Computed values

Task: estimate the r2SCAN result for Y₂Sc₃N₅ (yttrium scandium nitride) (No. 71).
Answer: computed widest band gap in the vicinity of the Fermi level 0.437 eV and computed energy of the lowest unoccupied state relative to the highest occupied state 0.437 eV

Q: What does PBEsol give for LaBa₂SbO₆ (No. 148)?
A: The computed widest band gap in the vicinity of the Fermi level is 4.118 eV and the computed energy of the lowest unoccupied state relative to the highest occupied state is 4.118 eV.

Task: estimate the HSE03 result for Zn₆Te₅Se (No. 157).
Answer: computed widest band gap in the vicinity of the Fermi level 1.873 eV and computed energy of the lowest unoccupied state relative to the highest occupied state 1.873 eV

Q: What does r2SCAN give for Zn₄Se₃Te (No. 156)?
A: The computed widest band gap in the vicinity of the Fermi level is 1.041 eV and the computed energy of the lowest unoccupied state relative to the highest occupied state is 1.041 eV.